{"formula": "galena (lead sulphide)", "case": "scandium-on-lead substitution (ScPb)", "xc": "r²SCAN+rVV10", "distance from the Sc atom to its nearest neighbour, S (charge +1) [Å]": 2.64, "displacement of the Sc atom from the lattice site (charge +1) [Å]": 0.01}
{"formula": "amorphous HfO2 on amorphous Al2O3", "case": "Hf atom (bonded to 7 O at 1.99 to 2.43 Å; 2.7 Å from the defect's centre; 1.0 Å into the amorphous HfO2 from the interface) at interstitial H (charge +1; 0.7 Å into the amorphous HfO2 from the interface) in a stack", "xc": "PBEsol ΔSCF on HSE06 geometries", "remark": "atoms' shifts narrowly missed their lab check; one small model of the interface; includes a wider rearrangement of the stack; the frozen core made Hf's shifts 21% too large in test molecules", "core-level Hf 4f binding-energy shift (relative to the same atom without the defect) [eV]": 0.25, "initial-state part of the Hf 4f shift (relative to the same atom without the defect) [eV]": 0.25, "final-state (screening) part of the Hf 4f shift (relative to the same atom without the defect) [eV]": 0.00}
{"formula": "wet-etch step in which H₃PO₄ in water breaks the Si-O bond of the SiO₂ cluster model SiF₃-OSiH₃", "case": "1 extra explicit H2O, etchant concentration 1 mol/L, stepwise via adduct", "xc": "ωB97M-V/C-PCM//B3LYP-D4", "remark": "this method missed its lab check", "Gibbs energy of the fourth intermediate relative to the separated reactants (adduct, 25 °C) [kJ/mol]": 42.2, "Gibbs energy of the fifth transition state relative to the separated reactants (Si-O breaks, 25 °C) [kJ/mol]": 54.9, "Gibbs energy of the product complex relative to the separated reactants (25 °C) [kJ/mol]": 44.9}
{"formula": "amorphous HfO2 with 6.7 OH per nm²", "case": "surface Hf atom (bonded to 6 O, and to N of the adsorbate; 3.0 Å below the adsorbate-free surface's top heavy atom) beside the adsorbed product of the step O-H* + ZrCp(NMe2)3 → O-Zr(C5H5)(NMe2)2* + HNMe2, coverage 0.84 per nm²", "xc": "r²SCAN ΔSCF on r²SCAN+rVV10 geometries", "remark": "its lab check passed, but had no case like this; one small patch, and a learned potential made the glass; its calibration, in a metal, may not carry over; the product may have lower forms; less sure for a transition metal in a compound", "core-level Hf 4f7/2 binding energy (from the vacuum level of the adsorbate-free surface, calibrated to one measured line) [eV]": 20.91}